Simulation summary

Crystal  System  Method  Remark  Core-level Cl 2p3/2 binding energy (from the vacuum level of the adsorbate-free surface, calibrated to one measured line) [eV]
α-cristobalite SiO2(101) with 2.4 OSiMe3 and 2.4 OH per nm²  Cl atom (bonded to B; one of 3 alike) of intact adsorbed BCl3, coverage 0.61 per nm²  PBEsol ΔSCF on r2SCAN+rVV10 geometries  its lab check passed, but had no case like this; one of several forms of this termination; at best metastable, as a reacted form is lower  204.26